First-principles data

YSnSe$_{2}$O (P4/nmm); r²SCAN+D3(BJ)+SOC; N(E) within ~0.4 eV of E$_{F}$ 0.149 states/eV per atom
SrIrCoSi$_{2}$ (I-4m2), (1 0 0)-oriented surface, 4.0 Å slab; optB88-vdW; work function φ 3.42 eV
Nb$_{2}$CuCS$_{2}$ (P3m1), (11-20)-oriented surface, 5.0 Å slab; r2SCAN meta-GGA; N(E) within ~0.2 eV of E$_{F}$ 0.256 states/eV per atom
Mg$_{2}$Pd$_{4}$Sn$_{3}$ (C2/m), (0 0 1)-oriented surface, 9.1 Å slab; HSE06 hybrid DFT; computed band gap E$_{g}$ 0.00 eV
ordered Mg$_{0.5}$Cd$_{0.5}$S (P-4m2); r2SCAN meta-GGA; computed lowest direct bandgap 2.477 eV
PuSe (plutonium monoselenide) (Fm-3m), Hf replacing Pu, 1 of 16 replaced; GGA-PBEsol; N(E) within ~0.4 eV of E$_{F}$ 2.835 states/eV per atom; spin polarization near E$_{F}$ 89.74 %; net μ$_{spin}$ per cell 85.41 μB; largest local magnetic moment (spin contribution) 5.049 μB
Ba$_{2}$TiSnO$_{6}$ (Fm-3m), vanadium replacing Sn, 1 of 4 replaced; HSE06 hybrid DFT (remark: doubtful); computed widest gap in the density of states around E$_{F}$ 2.764 eV
Mg2Zn6SeS3Te4 (Fmm2); HSE06 hybrid DFT; computed band gap E$_{g}$ 2.14 eV
InGa$_{4}$P$_{2}$N$_{2}$Sb (Cm); PET-OMat-S (machine-learned potential); v$_{L}$ (polycrystal) 5.198 km s⁻¹; transverse sound velocity v$_{t}$ of the polycrystalline aggregate 2.968 km s⁻¹; θ$_{D}$^el 367.4 K
YCo$_{2}$Ge$_{2}$ (Cmme), Zn replacing Co (5-fold site), 1 of 12 replaced; HISS; N(E) within ~0.4 eV of E$_{F}$ 0.363 states/eV per atom
TiMo$_{3}$S$_{4}$Se$_{2}$Te$_{2}$ (Cm); r²SCAN+D3(BJ); average bond length from Mo to its 6 closest atoms 2.527 Å; average bond length from Ti to its 6 closest atoms 2.498 Å
BaZnGa (Pnma), (0 1 0)-oriented surface, 7.3 Å slab; DFT-LDA; computed band gap E$_{g}$ 0.00 eV
InAl$_{2}$BP$_{4}$ (Pm); evGW0@PBEsol; computed widest gap in the density of states around E$_{F}$ 1.215 eV; computed energy separation between the highest filled and lowest empty states 1.215 eV
V$_{2}$Pt$_{3}$Se$_{5}$Te$_{5}$ (Cm), sheet, 2-layer stack; rVV10; cleavage energy 0.54 J m-2
AgCoF$_{4}$ (P2/m), Rh replacing Co, 1 of 4 replaced; PBEsol+DMFT; largest persistent d-electron local moment in the paramagnet 2.870 μB; largest instantaneous d-electron local moment 2.894 μB
MnCoGe (P31m), neutral Ge-site vacancy (next to 6 Co and 3 Mn), supercell size: 27 atoms, reference: pure elements; vdW-DF2 (remark: doubtful: it includes the strain energy of another functional's geometry); energy of formation -0.56 eV